Calculated properties

According to AM05, Nb₂WSiGe₅ (C2) (remark: doubtful: it includes the strain energy of another functional's geometry) has a mixing energy relative to Nb₂WSi₆ and Nb₂WGe₆ in the C222 structure of 10.39 meV/atom.